{"compound": "Pt(MeCp)Me3 adsorbed on hydroxylated monoclinic HfO2(-111), with 2.3 terminal OH and 2.3 bridging OH per nm²", "system": "coverage 0.76 per nm², intact", "method": "r2SCAN+rVV10", "shortest bond from adsorbate H to surface Hf [Å]": 2.45, "largest change in platinum-carbon bond length on adsorption [Å]": -0.033, "largest C-C bond length change, adsorbed minus free molecule [Å]": 0.019}